- aqueous [Ga(C3H4N2)2(OH)(H2O)3]²⁺, octahedral, singlet, ligand bound by 2 ring N, protonated at ring N ×2; ligand, in any protonation state: pyrazole: B3LYP-D4/C-PCM with 12 explicit outer waters mean bond length from Ga to the ligand's ring N 2.063 Å, mean bond length from Ga to hydroxide 1.931 Å, mean bond length from Ga to water 2.031 Å, number of hydrogen bonds donated to the outer waters 7, number of hydrogen bonds accepted from the outer waters 2